DFT results

According to r2SCAN+rVV10, rhombohedral CdNa$_{4}$P$_{2}$ in #166 (T = 300 K) has an intragrain lattice thermal conductivity along a for a grain size of 100 nm of 2.0 W/(m·K), a lattice thermal conductivity along the b axis within a single 100 nm grain of 2.0 W/(m·K) and a c-axis lattice thermal conductivity of a single 100 nm grain of 1.6 W/(m·K). According to r2SCAN meta-GGA, orthorhombic Ga$_{2}$Sr$_{3}$N$_{4}$ in #52 (T = 600 K) has an intragrain lattice thermal conductivity along a for a grain size of 100 nm of 1.4 W/(m·K), a lattice thermal conductivity along the b axis within a single 100 nm grain of 1.8 W/(m·K) and a c-axis lattice thermal conductivity of a single 100 nm grain of 1.2 W/(m·K). At the r2SCAN+rVV10 level, orthorhombic Pd$_{3}$Cs$_{2}$Te$_{4}$ in #69 (T = 300 K) shows an intragrain lattice thermal conductivity along a for a grain size of 100 nm of 1.1 W/(m·K), a lattice thermal conductivity along the b axis within a single 100 nm grain of 1.0 W/(m·K) and a c-axis lattice thermal conductivity of a single 100 nm grain of 0.28 W/(m·K). According to r2SCAN meta-GGA, rhombohedral BaMg$_{2}$As$_{2}$O$_{8}$ in #148 (T = 300 K) has an intragrain lattice thermal conductivity along a for a grain size of 100 nm of 3.5 W/(m·K), a lattice thermal conductivity along the b axis within a single 100 nm grain of 3.5 W/(m·K) and a c-axis lattice thermal conductivity of a single 100 nm grain of 1.2 W/(m·K). According to r2SCAN+rVV10, hexagonal MoCrSe$_{2}$S$_{2}$ in #187 (T = 600 K) has an intragrain lattice thermal conductivity along a for a grain size of 100 nm of 18 W/(m·K), a lattice thermal conductivity along the b axis within a single 100 nm grain of 18 W/(m·K) and a c-axis lattice thermal conductivity of a single 100 nm grain of 0.38 W/(m·K). According to r2SCAN meta-GGA, triclinic AgMgC$_{2}$O$_{6}$ in #2 (T = 300 K) has an intragrain lattice thermal conductivity along a for a grain size of 100 nm of 6.4 W/(m·K), a lattice thermal conductivity along the b axis within a single 100 nm grain of 4.8 W/(m·K) and a c-axis lattice thermal conductivity of a single 100 nm grain of 4.5 W/(m·K). According to r2SCAN+rVV10, hexagonal gallium selenide (GaSe) in #187 (T = 600 K) has an intragrain lattice thermal conductivity along a for a grain size of 100 nm of 6.9 W/(m·K), a lattice thermal conductivity along the b axis within a single 100 nm grain of 6.9 W/(m·K) and a c-axis lattice thermal conductivity of a single 100 nm grain of 0.49 W/(m·K). At the r2SCAN meta-GGA level, orthorhombic GaLaOSe$_{2}$ in #29 (T = 300 K) shows an intragrain lattice thermal conductivity along a for a grain size of 100 nm of 3.2 W/(m·K), a lattice thermal conductivity along the b axis within a single 100 nm grain of 1.2 W/(m·K) and a c-axis lattice thermal conductivity of a single 100 nm grain of 3.8 W/(m·K). According to r2SCAN meta-GGA, rhombohedral NdBa$_{2}$SbO$_{6}$ in #148 (T = 300 K) has an intragrain lattice thermal conductivity along a for a grain size of 100 nm of 1.4 W/(m·K), a lattice thermal conductivity along the b axis within a single 100 nm grain of 1.4 W/(m·K) and a c-axis lattice thermal conductivity of a single 100 nm grain of 1.4 W/(m·K). According to r2SCAN meta-GGA, tetragonal NbGdNaKO$_{5}$ in #129 (T = 300 K) has an intragrain lattice thermal conductivity along a for a grain size of 100 nm of 2.2 W/(m·K), a lattice thermal conductivity along the b axis within a single 100 nm grain of 2.2 W/(m·K) and a c-axis lattice thermal conductivity of a single 100 nm grain of 1.4 W/(m·K). At the r2SCAN+rVV10 level, tetragonal BiBa$_{4}$SbO in #107 (T = 300 K) shows an intragrain lattice thermal conductivity along a for a grain size of 100 nm of 1.2 W/(m·K), a lattice thermal conductivity along the b axis within a single 100 nm grain of 1.2 W/(m·K) and a c-axis lattice thermal conductivity of a single 100 nm grain of 0.66 W/(m·K). At the r2SCAN meta-GGA level, monazite-type bismuth arsenate (T = 300 K) shows an intragrain lattice thermal conductivity along a for a grain size of 100 nm of 1.5 W/(m·K), a lattice thermal conductivity along the b axis within a single 100 nm grain of 1.0 W/(m·K) and a c-axis lattice thermal conductivity of a single 100 nm grain of 1.4 W/(m·K).